thermal atomic layer deposition of NbSi$_2$ from NbBr$_5$ followed by Si$_2$H$_6$ on the Si-terminated NbSi$_2$(10$\bar{1}$2) surface, doses: 10 Pa for 2 s then 100 Pa for 10 s, with 5 s purges by a mean-field microkinetic model on optB88-vdW//rev-vdW-DF2 (worse than guessing on published processes) (remark: this model missed its lab check; some by-products' volatility is assumed; saturation is unsure, as dense layers rebuild the surface; etching; that may be false, as this functional puts deposition too far uphill; the amount may depend on the film's assumed reach) → net per-cycle Nb growth at 200 °C -3.0 atoms/nm², net per-cycle Si growth at 200 °C -6.1 atoms/nm², net per-cycle Nb growth at 300 °C -5.0 atoms/nm², net per-cycle Si growth at 300 °C -10 atoms/nm², net per-cycle Nb growth at 400 °C -5.0 atoms/nm², net per-cycle Si growth at 400 °C -10 atoms/nm²